Computed values

CoFe2Pt [P4/mmm] by DFT (r2SCAN) -> density 11.96 g/cm³, energy above competing phases 62 meV/atom, cohesive energy 5.15 eV/atom, states at Fermi level 0.46 per eV per atom
As2HfSr [R-3m] by r2SCAN+rVV10 -> density 7.10 g/cm³, energy above competing phases -104 meV/atom, cohesive energy 5.03 eV/atom, states at Fermi level 0.10 per eV per atom
AgCu2TaTe4 [P-42m] by r2SCAN+rVV10 -> density 6.94 g/cm³, energy above competing phases -5 meV/atom, cohesive energy 3.97 eV/atom
CuInO6Si2 [C2/c] by DFT (r2SCAN) -> density 4.74 g/cm³, energy above competing phases 81 meV/atom, cohesive energy 5.53 eV/atom
ordered GaSe0.5S0.5 [P-3m1] by r2SCAN+rVV10 -> density 4.51 g/cm³, energy above competing phases 11 meV/atom, cohesive energy 3.67 eV/atom
YCu2ScS4 [P2/m] by DFT (r2SCAN) -> density 4.15 g/cm³, cohesive energy 5.02 eV/atom
BaFeO8S2 [P-1] by r2SCAN+U -> density 3.90 g/cm³, energy above competing phases 17 meV/atom
Al2FeO4 [Pm] by r2SCAN+U -> density 4.26 g/cm³, energy above competing phases 25 meV/atom [lab value: Al2FeO4 (hercynite, Fd-3m): density 4.265 g/cm³ (X-ray density)]
Cu16Ge7HfS32Zn8 [P-4] by r2SCANh -> density 4.51 g/cm³, energy above competing phases 10 meV/atom
AsS3Tl [Immm] by r2SCAN+rVV10 -> density 4.92 g/cm³, cohesive energy 3.12 eV/atom
Sr2CaZnGaAsO4 [P4/nmm] by DFT (r2SCAN) -> density 5.24 g/cm³, energy above competing phases 56 meV/atom, cohesive energy 4.67 eV/atom
HgSc2Se4 [Fd-3m] by DFT (r2SCAN) -> density 5.58 g/cm³, energy above competing phases 5 meV/atom, cohesive energy 4.14 eV/atom
Al16Pd7Zr6 [Fm-3m] by DFT (r2SCAN) -> density 5.90 g/cm³, energy above competing phases 131 meV/atom, cohesive energy 4.82 eV/atom, states at Fermi level 0.46 per eV per atom
rhombohedral BaCN2, spin-unpolarized by DFT (r2SCAN) -> density 3.68 g/cm³, cohesive energy 5.69 eV/atom [lab value: BaCN2 (orthorhombic, Pn21a or Pnma): density 3.11 g/cm³ (single crystal, X-ray density, X-ray diffraction)]
MgAl2O4 spinel [Fd-3m] by DFT (r2SCAN) -> density 3.58 g/cm³, energy above competing phases -41 meV/atom, cohesive energy 6.15 eV/atom [lab value: density 3.578 g/cm³ (spinel, 71.7 wt% Al2O3), cohesive energy 6.101 eV per atom]
Y5Bi4Se [I4/m] by r2SCAN+rVV10 -> density 7.61 g/cm³, energy above competing phases 9 meV/atom, cohesive energy 4.77 eV/atom, states at Fermi level 0.23 per eV per atom
CsHf2Ti4GaSi9Te2 [Imm2] by r2SCAN+rVV10 -> density 6.16 g/cm³, cohesive energy 5.16 eV/atom, states at Fermi level 0.226 per eV per atom
LaRhSi2Zn [I-4m2] by DFT (r2SCAN) -> density 6.77 g/cm³, energy above competing phases 34 meV/atom, cohesive energy 4.83 eV/atom, states at Fermi level 0.44 per eV per atom
C6Ti5V4 [C2/m] by DFT (r2SCAN) -> density 5.15 g/cm³, energy above competing phases 34 meV/atom, cohesive energy 6.63 eV/atom, states at Fermi level 0.39 per eV per atom
Cs2VSbSeS4 [Pnma] by r2SCAN+rVV10 -> density 3.52 g/cm³, energy above competing phases 19 meV/atom, cohesive energy 3.75 eV/atom
Gd4Si3 [I-43d] by r2SCAN+rVV10 -> density 6.87 g/cm³, cohesive energy 5.27 eV/atom, states at Fermi level 0.071 per eV per atom
TaPt9In2 [P-3m1] by DFT (r2SCAN) -> density 18.78 g/cm³, energy above competing phases 10 meV/atom, cohesive energy 5.91 eV/atom, states at Fermi level 0.39 per eV per atom
AlGeW [Fdd2] by DFT (r2SCAN) -> density 10.52 g/cm³, cohesive energy 5.20 eV/atom, states at Fermi level 0.45 per eV per atom
HgMnTe2 [P-4m2] by r2SCAN+rVV10 -> density 6.51 g/cm³, energy above competing phases 17 meV/atom, cohesive energy 2.65 eV/atom
Ba9O27W7 [R-3m] by DFT (r2SCAN) -> density 8.22 g/cm³, energy above competing phases 44 meV/atom, cohesive energy 6.31 eV/atom, states at Fermi level 0.05 per eV per atom
B3Os2RuZr3 [Pmma] by DFT (r2SCAN) -> density 10.89 g/cm³, cohesive energy 7.19 eV/atom, states at Fermi level 0.20 per eV per atom
Al18GeMgMo9Zn7 [P1] by OFR2 -> density 6.01 g/cm³, states at Fermi level 0.17 per eV per atom
CHf2Hg2N2Zr2 [P-3m1] by DFT (r2SCAN) -> density 11.78 g/cm³, cohesive energy 5.88 eV/atom, states at Fermi level 0.219 per eV per atom
CrLu2O6 [Pc] by DFT (r2SCAN) -> density 7.46 g/cm³, energy above competing phases -8 meV/atom, cohesive energy 6.22 eV/atom
Cr2Br3Cl3 [R3] by r2SCAN+U+rVV10 -> density 3.82 g/cm³, energy above competing phases 8 meV/atom
Mn2Al3Si [C2] by DFT (r2SCAN) -> density 4.55 g/cm³, energy above competing phases 79 meV/atom, cohesive energy 3.86 eV/atom, states at Fermi level 0.28 per eV per atom
CuNi3Zn4 [P4/mmm] by DFT (r2SCAN) -> density 8.82 g/cm³, states at Fermi level 0.32 per eV per atom